Simulation summary

[LAK with a full core hole on r2SCAN geometries] a-InGaZnO4 (cooling rate 270 K/ps), O atom (neighbours Ga at 1.84 Å (which has 4 O), Ga at 1.95 Å (5 O), In at 2.13 Å (5 O)), quenched, defect-free, sample ID 3, 1 eV broadening applied, energy calibrant: measured ZnO peak (remark: not checked against measurements; a learned potential made the glass): σ_peak (O K-edge absorption, 1st of 4 peaks) = 1.01 Mb, oxygen K-edge photoabsorption cross section at peak 2 of 4 = 0.82 Mb, O K-edge NEXAFS cross section at the 3rd of 4 maxima = 0.70 Mb, O K-edge XAS intensity at the top of peak 4 of 4 (as a cross section) = 0.40 Mb